1. monoclinic hafnium(IV) oxide [P21/c], point defect Ni_i, charge +1, spin 1/2, about Ci symmetry, nucleus: O with 1 Ni at 1.99 Å and 3 Hf at 2.11 to 2.16 Å, 1.99 Å from the atom with the most spin, mean of 2 alike: HSE06 ¹⁷O principal hyperfine coupling constant (smallest in magnitude) -26.4 MHz, oxygen-17 hyperfine interaction tensor eigenvalue with the middle absolute value -26.5 MHz, principal component of A(¹⁷O) with the largest absolute value -47.6 MHz, core contribution to the ¹⁷O Fermi contact term 4.66 MHz
2. TiN(111), with a full layer of O in the places of the next N, and H on one O in three: rev-vdW-DF2 (remark: an idealized termination) E_vac − E_F 3.85 eV
3. GaAs(110), with one OH on each top Ga and one H on each top As, etch step *Ga + *OH + HF(g) → *Ga-F + H2O(g) (HF turning OH into H2O), 1.35 nm² slab cell: rev-vdW-DF2//r2SCAN+rVV10 (remark: not checked against measurements; the surface is metastable, as it has a lower form) ΔE_ads before reaction (negative if bound) -0.84 eV, net reaction energy including product desorption, relative to the separated reactants -0.38 eV, energy of reaction from the isolated reactants to the adsorbed products, without desorption -0.84 eV, reaction energy of the product desorption step 0.46 eV
4. beta-trisilicon tetranitride, point defect Si_i, charge +3, spin 1/2, about Cs symmetry, nucleus: N with 4 Si at 1.77 to 1.93 Å, 1.93 Å from the atom with the most spin, mean of 2 alike: HSE06 local p-channel spin population (PAW-sphere projection) 0.014 electrons
5. (La, Sc) co-substituted perovskite SrTiO3 (4 La on Sr sites and 4 Sc on Ti sites per 8 formula units), P1, one SQS, σ_ij = 0, pseudocubic frame with a ≤ b ≤ c: LDA (remark: not checked against measurements; the cell is polar, so this may be a frozen ferroelectric's response; omits the quantum motion that keeps real SrTiO3 non-polar; includes local shifts around the defects) ionic polarization calculated from formal charges 9.7 μC/cm2
6. gaseous Zr(O)H2, name: dihydridooxozirconium: binary-encounter-Bethe (BEB) theory on Hartree-Fock orbitals with an ωB97M-V threshold (remark: not checked against measurements; Hartree-Fock's electronic state may differ from DFT's) total electron impact ionisation cross-section at 100 eV 6.76 Å², total electron impact ionisation cross-section at 200 eV 5.41 Å², total electron impact ionisation cross-section at 500 eV 3.21 Å², total electron impact ionisation cross-section at 1000 eV 1.96 Å²
7. Sn-substituted InGaZnO4 (R3m, 25% of the In sublattice, 3.1×10²¹ cm⁻³), crystal with separate Ga and Zn layers, neutral dopants in a periodic supercell, undoped r2SCAN lattice parameters, without SOC: LAK on r2SCAN geometries (remark: the same calculation in HSE06 missed its lab check) theoretical doping-induced band gap change between the host-like band edges -0.278 eV
8. (2×2)-O/Ru(0001) (0.25 ML, hcp hollow), C atom (bonded to H and 2 C; one of 5 alike) of intact adsorbed aniline, adsorbed at an areal density of 0.99/nm²: RPBE ΔSCF on r2SCAN+rVV10 geometries (remark: not checked against measurements) shift in carbon 1s binding energy, after addition of the substrate's work function before adsorption, from that of carbon bonded to H and 2 C in aniline vapour (1.39 and 1.39 Å from its non-hydrogen neighbours) -0.63 eV
9. alpha-quartz SiO2 [P3221], interstitial Ir, net spin 1 μB at charge +2 and 2 μB at charge +1, in a metastable form at charge +1: r²SCAN (remark: this method missed its lab check) trap level E_t − E_v (+/2+) 1.70 eV, trap depth E_c − E_t (+/2+) 4.91 eV
10. clean W(110), reaction HfCl4 → HfCl3* + Cl* at a full inhibitor layer of HCOOH (bound by HCOOH → CHO2* + ½ H2; 7.4 per nm²), less one molecule per cell,, lateral cell area 1.48 nm², under 10 Pa of gas: transition-state theory on optB88-vdW//r2SCAN+rVV10 (remark: not checked against measurements; with estimated vibrations) Arrhenius activation energy of the reaction from the adsorbed state at 250 °C 1.09 eV, log10 of the rate constant from the adsorbed state in s⁻¹ at 250 °C 2.6, base-10 logarithm of the reverse rate coefficient in s⁻¹ at 250 °C 11.9, log₁₀ of the forward reaction rate per surface site (s⁻¹) at 250 °C, back reaction ignored 2.6
11. reaction (Cp)* → CHCHCHCHCH* on Si-terminated hexagonal MoSi2(10-11): rev-vdW-DF2 d_TS(C–C) of the breaking bond 2.07 Å, imaginary frequency of the transition state (magnitude, rigid slab) 361 cm⁻¹, q_ads(TS), net Bader charge -1.90 e, zero-point energy contribution to the forward activation barrier -0.07 eV
12. Au (gold), v_Au-Al_Au associate, at the lowest point of the migration energy curve: r²SCAN (remark: a rival form or path lies close; the same calculation in PBEsol missed its lab check) V_rel -10.7 Å³
13. Ruddlesden-Popper Ba2SnO4 [I4/mmm]: G0W0@PBEsol on r2SCAN+rVV10 geometries (remark: not checked against measurements) theoretical energy gap 4.64 eV
14. an O vacancy with added N near the interface of amorphous Al2O3 on amorphous InGaZnO4, 2.4 Å into the amorphous InGaZnO4 from interface 1: r²SCAN (remark: one site in one model; a nearby site is lower; a lower state of another sort isn't counted; a lower structure may be missing; not checked against measurements) nitrogen binding energy (positive when bound, relative to the free atom) for E_F at the bottom of the conduction band of amorphous InGaZnO4 4.46 eV
15. unsupported (110) nanosheet comprising 8 cationic layers of orthorhombic Pca21-Hf0.5Zr0.5O2, clean 1×2 slab, polar axis along c, alternating Hf/Zr layers: one-shot HSE06 on r2SCAN+rVV10 orbitals and geometries (remark: not checked against measurements; the k-mesh can miss a band edge) χ (bulk CBM, two-surface average) 1.07 eV
16. the reaction Ni(CH3CH(CH2)NCHCHNCH(CH3)CH3)(iPr-dad)* → Ni(iPr-dad)* + CH3CH(CH2)NCHCHNCH(CH3)CH3* on Ni-terminated δ-Ni2Si(100) (axes b < a < c), iPr-dad: 1,4-diisopropyl-1,4-diazabutadiene: harmonic transition-state theory on rev-vdW-DF2 (remark: this method missed its lab check on barriers; the barrier may be too low, as DFT didn't follow the whole path) 200 °C forward rate constant, log10(k/s⁻¹) 10.0, 300 °C forward rate constant, log10(k/s⁻¹) 10.7, 400 °C forward rate constant, log10(k/s⁻¹) 11.2, common logarithm of the rate constant of the back reaction in s⁻¹ per site, at 300 °C and unit coverages 3.3
17. the aqueous conversion of [Ga(C2H8N2)(OH)(H2O)3]²⁺ (octahedral, singlet, ligand bound by 2 amine N) to [Ga(C2H9N2)(OH)2(H2O)2]²⁺ (trigonal bipyramidal, singlet, ligand bound by 1 amine N, protonated at amine N), balanced by liquid water; ligand, in any protonation state: ethylenediamine: ωB97M-V/SMD//B3LYP-D4 with 12 explicit outer waters and a learned potential's vibrations (remark: not checked against measurements; unsure by about 10 kJ/mol) ΔG°(25 °C) 32.0 kJ/mol
18. HfN (hafnium(III) nitride) [Fm-3m], point defect Zn_N, chemical-potential range limited by precipitation of the pure elements or by vacancies forming spontaneously, without other compounds as competing phases: r²SCAN (remark: not checked against measurements) solution energy of Zn under Hf-rich conditions, relative to bulk Zn 3.52 eV, solution energy of Zn under N-rich conditions, relative to bulk Zn 4.41 eV
19. low-density amorphous InGaZnO4 (5.53 g/cm³), O atom (bonded to 2 In and 2 Zn at 2.02 to 2.22 Å), quenched sample no. 6, free of defects: r2SCAN with semicore states (remark: such values missed their lab check; a learned potential made the glass) ¹⁷O quadrupole coupling C_Q (eQV_zz/h) 1.47 MHz
20. N absorbed interstitially just under the Si-terminated (111) surface of TiSi2 (C54), axes a < b < c, 1.5 N atoms/nm², most stable site up to 2.15 Å deep: rev-vdW-DF2 (remark: the clean surface is partly reconstructed) perpendicular height of nitrogen measured from the outermost atoms of the clean surface -0.73 Å, r(N–nearest Si) 1.84 Å, r(N–nearest Ti) 1.97 Å, Bader charge on N -1.99 e
21. a-InGaZnO (In:Ga:Zn = 3:1:1), O atom (bonded to 2 In and 1 Ga; 3.08 Å from the defect) at an O vacancy holding two H (charge +2; as one H on metal and a hydroxyl; the missing O was bonded to 2 In and 2 Zn; nearest metals In at 2.0 Å, Zn at 2.2 Å, In at 2.4 Å, Zn at 2.7 Å and Zn at 3.1 Å): LAK on r2SCAN geometries (remark: such values missed their lab check; a learned potential made the glass) ¹⁷O quadrupole coupling C_Q (eQV_zz/h) 4.07 MHz
22. V_O defect in amorphous Ga-Zn oxide, Ga/Zn = 2/1, simulation cell of 168 atoms, sample ID 1, Fermi level at the conduction band bottom, energies vs. ½O2: DD-PBE0 (remark: a learned potential made the glass; not checked against measurements) sum of the lowest formation energy and the long-range migration barrier, charge +2 6.39 eV
23. a-InGaZnO (In:Ga:Zn = 1:1:4), In atom (neighbours O at 2.12, 2.15, 2.17, 2.20 and 2.25 Å; nearest metal Ga at 3.00 Å; 2.13 Å from the defect) at an O vacancy (charge +1; the missing O was bonded to 1 In, 1 Ga and 1 Zn; nearest metals Ga at 1.7 Å, In at 2.1 Å, Zn at 2.4 Å, In at 3.5 Å and In at 3.5 Å): HSE06 on r2SCAN geometries (remark: a learned potential made the glass; it may ionize in a larger cell; this form is never the stable one in HSE06) spin-up minus spin-down s-electron count in the atomic PAW sphere 0.023 electrons, l = 1 projected spin population in the atom's PAW augmentation sphere 0.017 electrons, on-site d spin population (PAW sphere) 0.005 electrons
24. aqueous Si–O bond cleavage by H2O, assisted by H2SO4, in the low-k organosilicate model cluster Si(CH3)3-OSiH3, 3 more explicit waters, c(etchant) = 1 mol/L, etchant preassembled, direct reaction with no adduct, alternative to the lowest route found: PBE0-D3(BJ)/SMD//B3LYP-D4 (remark: this method missed its lab check) free energy of activation ΔG_act (25 °C, max. rise from reactants or any prior minimum) 98.6 kJ/mol